Calculated properties

TaWSe4 (space group #187)
functional: LAK
DOS near E_F (about ±0.2 eV): 0.398 states/eV per atom

Cu2PbSnS5 (space group #156), under 0.5 GPa
functional: DFT-LDA
DOS near E_F (about ±0.2 eV): 0.617 states/eV per atom